* gaseous W(SiMe3)F5, name: pentafluoro(trimethylsilyl)tungsten: binary-encounter-Bethe (BEB) theory on Hartree-Fock orbitals with an ωB97M-V threshold (remark: not checked against measurements; Hartree-Fock's electronic state may differ from DFT's) 10 eV total electron ionisation (EI) cross-section 0.0252 Å², 12 eV total electron ionisation (EI) cross-section 0.256 Å², 15 eV total electron ionisation (EI) cross-section 0.947 Å², 20 eV total electron ionisation (EI) cross-section 3.80 Å², 30 eV total electron ionisation (EI) cross-section 10.0 Å², 50 eV total electron ionisation (EI) cross-section 16.1 Å²
* gaseous Ru(allyl)I(CO)3, name: (allyl)tricarbonyliodoruthenium: binary-encounter-Bethe (BEB) theory on Hartree-Fock orbitals with an ωB97M-V threshold (remark: not checked against measurements; Hartree-Fock's electronic state may differ from DFT's) 10 eV total electron ionisation (EI) cross-section 1.12 Å², 12 eV total electron ionisation (EI) cross-section 2.82 Å², 15 eV total electron ionisation (EI) cross-section 5.51 Å², 20 eV total electron ionisation (EI) cross-section 9.84 Å², 30 eV total electron ionisation (EI) cross-section 17.0 Å², 50 eV total electron ionisation (EI) cross-section 23.0 Å²
* gaseous FeBr2(CO)2, name: dibromodicarbonyliron: binary-encounter-Bethe (BEB) theory on Hartree-Fock orbitals with an ωB97M-V threshold (remark: not checked against measurements; Hartree-Fock's electronic state may differ from DFT's) 10 eV total electron ionisation (EI) cross-section 0.0729 Å², 12 eV total electron ionisation (EI) cross-section 0.852 Å², 15 eV total electron ionisation (EI) cross-section 3.11 Å², 20 eV total electron ionisation (EI) cross-section 6.18 Å², 30 eV total electron ionisation (EI) cross-section 10.8 Å², 50 eV total electron ionisation (EI) cross-section 14.6 Å²
* gaseous Ir(allyl)(CO)2, name: (allyl)dicarbonyliridium: binary-encounter-Bethe (BEB) theory on Hartree-Fock orbitals with an ωB97M-V threshold (remark: not checked against measurements; Hartree-Fock's electronic state may differ from DFT's) 10 eV total electron ionisation (EI) cross-section 0.336 Å², 12 eV total electron ionisation (EI) cross-section 1.31 Å², 15 eV total electron ionisation (EI) cross-section 3.01 Å², 20 eV total electron ionisation (EI) cross-section 6.29 Å², 30 eV total electron ionisation (EI) cross-section 11.9 Å², 50 eV total electron ionisation (EI) cross-section 16.8 Å²
* gaseous GeF(NH2)2, name: diamidofluorogermanium: binary-encounter-Bethe (BEB) theory on Hartree-Fock orbitals with an ωB97M-V threshold (remark: not checked against measurements) 10 eV total electron ionisation (EI) cross-section 0.135 Å², 12 eV total electron ionisation (EI) cross-section 0.378 Å², 15 eV total electron ionisation (EI) cross-section 1.08 Å², 20 eV total electron ionisation (EI) cross-section 2.63 Å², 30 eV total electron ionisation (EI) cross-section 5.37 Å², 50 eV total electron ionisation (EI) cross-section 7.87 Å²
* gaseous InH3(NCMe), name: (acetonitrile)trihydridoindium: binary-encounter-Bethe (BEB) theory on Hartree-Fock orbitals with an ωB97M-V threshold (remark: not checked against measurements) 10 eV total electron ionisation (EI) cross-section 0.228 Å², 12 eV total electron ionisation (EI) cross-section 1.07 Å², 15 eV total electron ionisation (EI) cross-section 2.36 Å², 20 eV total electron ionisation (EI) cross-section 4.63 Å², 30 eV total electron ionisation (EI) cross-section 7.98 Å², 50 eV total electron ionisation (EI) cross-section 10.8 Å²
* gaseous MnCl(CO)4, name: tetracarbonylchloromanganese: binary-encounter-Bethe (BEB) theory on Hartree-Fock orbitals with an ωB97M-V threshold (remark: not checked against measurements; its ionization threshold is unsure; Hartree-Fock's electronic state may differ from DFT's) 10 eV total electron ionisation (EI) cross-section 0.128 Å², 12 eV total electron ionisation (EI) cross-section 0.506 Å², 15 eV total electron ionisation (EI) cross-section 1.59 Å², 20 eV total electron ionisation (EI) cross-section 3.70 Å², 30 eV total electron ionisation (EI) cross-section 8.53 Å², 50 eV total electron ionisation (EI) cross-section 13.5 Å²
* gaseous Ta(NtBu)(OH)3, name: (tert-butylimido)trihydroxotantalum: binary-encounter-Bethe (BEB) theory on Hartree-Fock orbitals with an ωB97M-V threshold (remark: not checked against measurements; Hartree-Fock's electronic state may differ from DFT's) 10 eV total electron ionisation (EI) cross-section 0.305 Å², 12 eV total electron ionisation (EI) cross-section 0.902 Å², 15 eV total electron ionisation (EI) cross-section 2.32 Å², 20 eV total electron ionisation (EI) cross-section 6.70 Å², 30 eV total electron ionisation (EI) cross-section 13.6 Å², 50 eV total electron ionisation (EI) cross-section 19.7 Å²
* gaseous Ru(OAc)2, name: bis(acetato)ruthenium: binary-encounter-Bethe (BEB) theory on Hartree-Fock orbitals with an ωB97M-V threshold (remark: not checked against measurements; Hartree-Fock's electronic state may differ from DFT's) 10 eV total electron ionisation (EI) cross-section 0.105 Å², 12 eV total electron ionisation (EI) cross-section 0.284 Å², 15 eV total electron ionisation (EI) cross-section 1.34 Å², 20 eV total electron ionisation (EI) cross-section 4.56 Å², 30 eV total electron ionisation (EI) cross-section 10.3 Å², 50 eV total electron ionisation (EI) cross-section 15.9 Å²
* gaseous ScCl2(NHMe), name: dichloro(methylamido)scandium: binary-encounter-Bethe (BEB) theory on Hartree-Fock orbitals with an ωB97M-V threshold (remark: not checked against measurements; Hartree-Fock's electronic state may differ from DFT's) 10 eV total electron ionisation (EI) cross-section 0.0759 Å², 12 eV total electron ionisation (EI) cross-section 0.352 Å², 15 eV total electron ionisation (EI) cross-section 2.05 Å², 20 eV total electron ionisation (EI) cross-section 5.54 Å², 30 eV total electron ionisation (EI) cross-section 10.1 Å², 50 eV total electron ionisation (EI) cross-section 13.8 Å²
* gaseous PtBr(CO)2, name: bromodicarbonylplatinum: binary-encounter-Bethe (BEB) theory on Hartree-Fock orbitals with an ωB97M-V threshold (remark: not checked against measurements; Hartree-Fock's electronic state may differ from DFT's) 10 eV total electron ionisation (EI) cross-section 0.114 Å², 12 eV total electron ionisation (EI) cross-section 0.843 Å², 15 eV total electron ionisation (EI) cross-section 2.43 Å², 20 eV total electron ionisation (EI) cross-section 5.06 Å², 30 eV total electron ionisation (EI) cross-section 9.33 Å², 50 eV total electron ionisation (EI) cross-section 13.0 Å²
* gaseous AlHBr, name: bromohydridoaluminium: binary-encounter-Bethe (BEB) theory on Hartree-Fock orbitals with an ωB97M-V threshold (remark: not checked against measurements) 10 eV total electron ionisation (EI) cross-section 0.365 Å², 12 eV total electron ionisation (EI) cross-section 0.834 Å², 15 eV total electron ionisation (EI) cross-section 2.29 Å², 20 eV total electron ionisation (EI) cross-section 4.48 Å², 30 eV total electron ionisation (EI) cross-section 6.79 Å², 50 eV total electron ionisation (EI) cross-section 8.01 Å²
* gaseous VOBr, name: bromooxovanadium: binary-encounter-Bethe (BEB) theory on Hartree-Fock orbitals with an ωB97M-V threshold (remark: not checked against measurements; Hartree-Fock's electronic state may differ from DFT's) 10 eV total electron ionisation (EI) cross-section 0.0481 Å², 12 eV total electron ionisation (EI) cross-section 0.476 Å², 15 eV total electron ionisation (EI) cross-section 1.75 Å², 20 eV total electron ionisation (EI) cross-section 3.83 Å², 30 eV total electron ionisation (EI) cross-section 6.33 Å², 50 eV total electron ionisation (EI) cross-section 8.23 Å²
* gaseous GaMe2(NHtBu), name: (tert-butylamido)dimethylgallium: binary-encounter-Bethe (BEB) theory on Hartree-Fock orbitals with an ωB97M-V threshold (remark: not checked against measurements) 10 eV total electron ionisation (EI) cross-section 0.304 Å², 12 eV total electron ionisation (EI) cross-section 0.869 Å², 15 eV total electron ionisation (EI) cross-section 2.52 Å², 20 eV total electron ionisation (EI) cross-section 7.38 Å², 30 eV total electron ionisation (EI) cross-section 14.4 Å², 50 eV total electron ionisation (EI) cross-section 20.4 Å²
* gaseous GeHBr, name: bromogermylene: binary-encounter-Bethe (BEB) theory on Hartree-Fock orbitals with an ωB97M-V threshold (remark: not checked against measurements) 10 eV total electron ionisation (EI) cross-section 0.123 Å², 12 eV total electron ionisation (EI) cross-section 0.724 Å², 15 eV total electron ionisation (EI) cross-section 2.33 Å², 20 eV total electron ionisation (EI) cross-section 4.50 Å², 30 eV total electron ionisation (EI) cross-section 6.98 Å², 50 eV total electron ionisation (EI) cross-section 8.37 Å²
* gaseous BClBr, name: bromochloroboron: binary-encounter-Bethe (BEB) theory on Hartree-Fock orbitals with an ωB97M-V threshold (remark: not checked against measurements) 10 eV total electron ionisation (EI) cross-section 0.174 Å², 12 eV total electron ionisation (EI) cross-section 0.406 Å², 15 eV total electron ionisation (EI) cross-section 1.43 Å², 20 eV total electron ionisation (EI) cross-section 3.61 Å², 30 eV total electron ionisation (EI) cross-section 6.40 Å², 50 eV total electron ionisation (EI) cross-section 8.45 Å²